tetragonal Ti2ZnZr3 (P4/mmm), on the lattice of MgZr3Ti2 | HSE06 | D(E) averaged from about 0.2 eV below to about 0.2 eV above EF: 0.846 states/eV per atom
tetragonal GaNiPd2 (P4/mmm) | HSE06 | D(E) averaged from about 0.2 eV below to about 0.2 eV above EF: 0.430 states/eV per atom | spin polarization near EF: -52.86 % | arithmetic mean of the Voigt and Reuss shear moduli: 68.54 GPa | VRH Young's modulus: 180.6 GPa | C11: 243.6 GPa | C12: 124.8 GPa
orthorhombic AlLuZn (Imma) | r²SCAN (remark: doubtful: the average over energy may be far from the value at the Fermi level itself, and can even change the other way) | D(E) averaged from about 0.2 eV below to about 0.2 eV above EF: 0.579 states/eV per atom
orthorhombic Si3Sn (Cmcm) | PBEsol | D(E) averaged from about 0.2 eV below to about 0.2 eV above EF: 0.185 states/eV per atom
GaAl2N2P (P3m1), -0.75% uniaxial strain along [11-20] | HSE06 | D(E) averaged from about 0.2 eV below to about 0.2 eV above EF: 0.038 states/eV per atom
A15 Mo3Sn, +1.6% biaxial strain in the (110) plane, other dimensions held | HSE06 | D(E) averaged from about 0.2 eV below to about 0.2 eV above EF: 0.500 states/eV per atom | strain energy: 13.81 meV atom⁻¹ | mean biaxial stress (tension positive): 8.246 GPa
D019 titanium trialuminide | HSE06 | D(E) averaged from about 0.2 eV below to about 0.2 eV above EF: 0.411 states/eV per atom
cubic HgNiRhSc (F-43m) | r²SCAN | D(E) averaged from about 0.2 eV below to about 0.2 eV above EF: 0.599 states/eV per atom | average vF: 3.445 10⁵ m/s
TaPt (P4/nmm) | SCAN | D(E) averaged from about 0.2 eV below to about 0.2 eV above EF: 0.433 states/eV per atom | average vF: 5.938 10⁵ m/s
tetragonal AgVZn2 (P4/mmm) | WC | D(E) averaged from about 0.2 eV below to about 0.2 eV above EF: 0.586 states/eV per atom | average vF: 4.084 10⁵ m/s
tetragonal Cr5Mo3 (P4/mmm) | HSE06 (remark: doubtful) | D(E) averaged from about 0.2 eV below to about 0.2 eV above EF: 0.421 states/eV per atom
ZrMo2AlN4 (P3m1) | PBEsol | D(E) averaged from about 0.2 eV below to about 0.2 eV above EF: 0.434 states/eV per atom | arithmetic mean of the Voigt and Reuss shear moduli: 47.91 GPa | VRH Young's modulus: 133.5 GPa | C11: 246.7 GPa | C12: 141.2 GPa | C13: 197.1 GPa
cubic Cu7Ga (Fm-3m), on the lattice of Cu7Si | vdW-DF (remark: doubtful: the k-mesh, or the interpolation on it, may be too coarse) | D(E) averaged from about 0.2 eV below to about 0.2 eV above EF: 0.244 states/eV per atom
rhombohedral CNb2Se2 (R-3m) | rev-vdW-DF2 | D(E) averaged from about 0.2 eV below to about 0.2 eV above EF: 0.220 states/eV per atom
tetragonal GeNi2Zn (P4/mmm) | N12 | D(E) averaged from about 0.2 eV below to about 0.2 eV above EF: 0.420 states/eV per atom | average vF: 6.110 10⁵ m/s
cubic CoMnNiTl (F-43m), on the lattice of MnCoNiSn | r²SCAN | D(E) averaged from about 0.2 eV below to about 0.2 eV above EF: 0.351 states/eV per atom | average vF: 6.520 10⁵ m/s | spin polarization near EF: 7.75 % | maximum site-projected spin moment: 3.758 μB